Q: What does HSE06 give for tetragonal TlLi<sub>2</sub>AsO<sub>4</sub> [I-42m, #121]?
A: The calculated lowest direct band-gap energy E<sub>dir</sub> is 4.089 eV.

Q: What does HSE06 give for rhombohedral Ga<sub>2</sub>In<sub>5</sub>P<sub>5</sub>As<sub>2</sub> [R3m, #160] (at a pressure of 3 GPa)?
A: The calculated lowest direct band-gap energy E<sub>dir</sub> is 1.083 eV.